First-principles data

compound & space group & case & theory & remark & result \\
\hline
a free-standing (100) film of 6 cation layers cut from θ (C2/m) Al2O3 & - & indexed on a 11.8 × 2.9 × 5.6 Å cell, 2×1 cell, with 2 HCl taken up on each face per 33 Å² cell & one-shot HSE06 on r2SCAN+rVV10 orbitals and geometries & not checked against measurements & surface energy per unit area (mean of both faces, relative to the crystal and free HCl at 0 K) 0.35 J/m²; 0 K formation energy E$_{f}$ relative to bulk corundum (R-3c) and HCl(g) 104.7 meV per cation; energy of the crystal that it was cut from relative to the bulk α (corundum, R-3c) phase 45.1 meV per cation; ΔE per adsorbed HCl with respect to the clean film (negative when adsorption is favored) -0.330 eV \\
first intermediate in the aqueous cleavage of the In-N bond of [In(OH)3-NH2]⁻ (a cluster model of InN in an alkali) by HF2⁻ & - & 3 further explicit waters, etchant at 1 mol/L, a path on which the metal first binds the new group; at this point: with the bond whole and a new group other than water on the metal & ωB97M-V/SMD//B3LYP-D4 & continuum solvation is poor at so high a charge & Wiberg bond index (WBI) for the In-N bond to the departing group 0.37; intrinsic atomic orbital partial charge on the central indium atom 1.56 e; IAO partial charge of the leaving nitrogen atom -0.83 e; In-F WBO (newly formed bond) 0.33 \\
dried amorphous SiO2, with strained, exposed Si and 1.4 free OH per nm² & - & P atom (bonded to 3 O and C) of intact adsorbed BuPO3H2, coverage 0.69 per nm² & r2SCAN on r2SCAN+rVV10 geometries & one small patch, and a learned potential made the glass; the surface is metastable, as it has a lower form; at best metastable, as a reacted form is lower & atoms-in-molecules (AIM) charge on P in the ground state 3.47 e; Bader charge of P with the core hole (hole charge included) 2.74 e; increase in the adsorbate's Bader electron population with the core hole (an overestimate of the charge transfer) 0.12 \\
low-density amorphous InGaZnO$_{4}$ (5.24 g/cm³) & - & O atom (bonded to 2 Ga and 2 Zn; 3.37 Å from the defect) at interstitial H (charge -1; as a hydroxyl; nearest metals Zn at 2.4 Å, Zn at 2.4 Å, Ga at 2.7 Å, In at 3.0 Å and Zn at 3.4 Å) & LAK on r2SCAN geometries & such values missed their lab check; a learned potential made the glass; metals trap two of the electrons, and in HSE06 such forms are almost never as stable as charge +1; includes a lasting rearrangement of the glass & ¹⁷O quadrupole coupling C_Q (eQV_zz/h) -2.80 MHz \\
Sn$_{2}$Y & Cmcm, #63 & r2SCAN structure, axes c < a < b & r2SCAN + Boltzmann transport with a constant relaxation time & this method missed its lab check on Hall coefficients for a constant mean free path; the mean Hall coefficient's sign depends on the scattering that is assumed & weak-field ordinary Hall coefficient at 295 K with the magnetic field along the a axis -1.01 ×10⁻¹⁰ m³/C; initial slope dρ_H/dB of the ordinary Hall resistivity for B ∥ b at 295 K (negative if electron-like) -0.895 ×10⁻¹⁰ m³/C; ordinary Hall coefficient R$_{0}$ in the low-field limit (T = 295 K, H ∥ c, negative for electrons) -0.984 ×10⁻¹⁰ m³/C; directionally averaged low-field Hall coefficient R$_{0}$ at T = 295 K -0.964 ×10⁻¹⁰ m³/C \\
Al$_{3}$Ru$_{2}$ & I4/mmm, #139 & randomly distributed Al vacancies, 3.0 per 100 lattice sites, or 5% of the Al sites, atoms at rest, averaged over directions & LDA + Kubo-Greenwood on PBEsol geometries & not checked against measurements & residual electrical resistivity 49.1 uOhm cm; concentration-normalised residual resistivity of the defects 16 μΩ cm per % of sites \\
AlPt & P2$_{1}$3, #198 & interstitial platinum ($\mathrm{Pt_{i}}$) & RPBE + dilute-defect thermodynamics & not checked against measurements & E$_{f}$,eff (low T, stoichiometric composition) 3.83 eV \\
an extra Ag atom in amorphous Ti35Al15N50 & - & relaxed from the largest voids, mean over sites & r²SCAN & a learned potential made the glass & Bader charge of Ag at the saddle point of the lowest-barrier hop 0.00 e; Bader volume of Ag at the saddle point of the lowest-barrier hop 18.1 Å3; m_Ag at the transition state (TS) of the lowest-barrier hop 0.0 μB; d$_{min}$(Ag–X), X = any atom, at the lowest-energy-barrier saddle point 2.25 Å \\
vdW bilayer with a WSe$_{2}$ lower layer and a MoSSe upper layer (inner S, central Mo, outer Se) stacked AbA CaC & - & sites lettered from the bottom, anions in capitals, strained to a common lattice & HSE06 on r2SCAN+rVV10 geometries & not checked against measurements & valence band maximum at the K point with respect to the top-surface vacuum level -4.701 eV; layer 1 character of the valence-band maximum (bottom layer = 1) 100 %; layer 2 character of the valence-band maximum (bottom layer = 1) 0.00 %; conduction band minimum at K relative to the top vacuum level -3.815 eV; CBM weight on layer 1 from the bottom 0.00 %; CBM weight on layer 2 from the bottom 100 % \\
monoclinic (P21/c) HfO$_{2}$ with Al on 6.25% and Sc on 6.25% of cation sites and compensating vacancies on 3.12% of O sites & - & stress-free, one quasi-random Hf28Al2Sc2O62 cell & r2SCAN+rVV10 & not checked against measurements & pseudocubic short-axis length 5.102 Å; second-longest pseudocubic lattice parameter 5.138 Å; longest edge of the pseudocubic cell 5.244 Å \\
H$_{2}$O on GaN(0001) where each top Ga atom carries either NH$_{2}$ (three in four) or NH$_{3}$ (one in four) & - & coverage 0.95 per nm², intact & rev-vdW-DF2//r2SCAN+rVV10 & not checked against measurements; the slab has an unscreened polarization field & E$_{slab}$+ads − E$_{slab}$ − E$_{ads}$,free -0.31 eV \\
missing O atom with H added, near the boundary of amorphous HfO$_{2}$ on amorphous In$_{3}$GaZn$_{2}$O$_{8}$ & - & 0.5 Å into the amorphous In3GaZn2O8 from interface 2 & HSE06 & one site in one model; the defect moves or rebonds away from this site; a lower structure may be missing; the passivant doesn't stay bonded at the defect; includes a wider rearrangement of the stack; not checked against measurements & energy to release H to an interstitial site 6.3 Å into amorphous In$_{3}$GaZn$_{2}$O$_{8}$, Fermi level at the VBM of amorphous In$_{3}$GaZn$_{2}$O$_{8}$ -0.29 eV; binding energy (positive if bound) relative to interstitial H 6.3 Å into the amorphous In$_{3}$GaZn$_{2}$O$_{8}$, Fermi level at mid-gap of amorphous In$_{3}$GaZn$_{2}$O$_{8}$ -0.29 eV; E$_{b}$(H) referenced to H interstitial 6.3 Å inside a-In$_{3}$GaZn$_{2}$O$_{8}$, bound > 0, E$_{F}$ = E$_{C}$ of a-In$_{3}$GaZn$_{2}$O$_{8}$ -0.29 eV \\